Simulation summary

- Mo3Ti2Ta [P4/mmm]: DFT-PBEsol (remark: without LO-TO splitting) top optical phonon 260 cm⁻¹
- AuCu4Sn [F-43m]: MS1 density of states within about 0.2 eV of the Fermi level 0.342 states/eV per atom
- Cs2SbOF5 [I4mm]: DFT-PBEsol mean electron mass 0.81 electron masses
- VO [P4/nmm]: DFT-HSE06 (remark: without LO-TO splitting) top optical phonon 522 cm⁻¹
- SnPb2SSe2 [P-3m1], ε_biax = -2% in the (10-10) plane: DFT-PBEsol lowest optical phonon at the zone centre (negative if imaginary) 47.01 cm⁻¹
- Ag2SbAlTe4 [I-4]: DFT-r2SCAN (remark: doubtful) mean electronic relative permittivity 10.74, long-wavelength refractive index (mean over directions) 3.277
- Ga4MgAs4Se [R3m], constrained to the MgAl4As4Se lattice: DFT-HSE06 calculated smallest direct gap 1.108 eV
- α-oxygen (O), under 1.5 GPa pressure: MN15-L largest spin moment on one atom 0.841 μB